{"compound": "bare Cu(111)", "system": "ordered monolayer of the amine C18H39N (R-NH2 → RNH2*, R = octadecyl), 4.55 molecules per nm², 1 per cell", "method": "BEEF-vdW on rev-vdW-DF2 geometries", "remark": "not checked against measurements", "per-molecule reaction energy ΔE_r (from the uncoated surface and gaseous reactant, ΔE_r < 0 favorable) [eV]": -1.42, "substrate workfunction (WF) before SAM deposition [eV]": 4.98}